Ba2CoS2Br2 (space group I4/mmm, tetragonal), nonmagnetic calculation
functional: r2SCAN
remark: doubtful: it includes the strain energy of another functional's geometry
ΔE vs. the FM-initialized calculation: 796.9 meV per Co atom

Co3Pd (space group Imm2, orthorhombic), nonmagnetic calculation
functional: LDA (VWN)
remark: doubtful: it includes the strain energy of another functional's geometry
ΔE vs. the FM-initialized calculation: 239.2 meV per Co atom

face-centered cubic Co, AFM stacking of FM (111) layers
functional: PBE
remark: doubtful: it includes the strain energy of another functional's geometry
ΔE vs. the FM-initialized calculation: 235.2 meV per Co atom